Q: What does LDA give for Ga2Al2N3P (Cm)?
A: The energy relative to the composition-weighted average of Ga4N3P and Al4N3P in their Cm forms is -29.57 meV/atom.